Computed values

## ScCoGa5 in P4/mmm
r²SCAN results
shear modulus: 60 GPa
Young's modulus: 152 GPa

## Ni₂ZrY in Pmma, no. 51
r²SCAN results
shear modulus: 25 GPa
Young's modulus: 70 GPa

## AlSiTe3 in P-31m
r²SCAN results
shear modulus: 14 GPa
Young's modulus: 34 GPa

## Sn5O6 in P21/c
r²SCAN+rVV10 results
shear modulus: 29 GPa
Young's modulus: 67 GPa

## Ti₄CaBa₃O₁₂ in I4mm, no. 107
r²SCAN+rVV10 results
shear modulus: 77 GPa
Young's modulus: 191 GPa

## Co₄ZrLuB₄ in P4/mmm, no. 123
r²SCAN results
shear modulus: 144 GPa
Young's modulus: 340 GPa

## hedenbergite (FeCaSi₂O₆)
r²SCAN+U results
shear modulus: 51 GPa
Young's modulus: 134 GPa
experimental value: shear modulus = 61 GPa (hedenbergite)

## LiPd6Te in I4/mmm
r²SCAN results
shear modulus: 39 GPa
Young's modulus: 108 GPa

## CuPt₅ in Cmmm, no. 65
r²SCAN results
shear modulus: 79 GPa
Young's modulus: 215 GPa

## α-Ta₅Si₃
r²SCAN results
shear modulus: 124 GPa
Young's modulus: 315 GPa

## Ca₃ScB₃O₉ in R3̄, no. 148
r²SCAN results
shear modulus: 23 GPa
Young's modulus: 60 GPa

## Cu₄Ni₃Hf₂ in C2/m, no. 12
r²SCAN results
shear modulus: 82 GPa
Young's modulus: 212 GPa

## GeSiS₃ in P2₁/c, no. 14
r²SCAN+D4 results
shear modulus: 13 GPa
Young's modulus: 31 GPa

## AgBa in Pnma, no. 62
r²SCAN results
shear modulus: 11 GPa
Young's modulus: 29 GPa

## PtMg₂Ca in Cmcm, no. 63
r²SCAN results
shear modulus: 24 GPa
Young's modulus: 61 GPa

## CaGa2P2 in P63/mmc
r²SCAN+rVV10 results
shear modulus: 54 GPa
Young's modulus: 131 GPa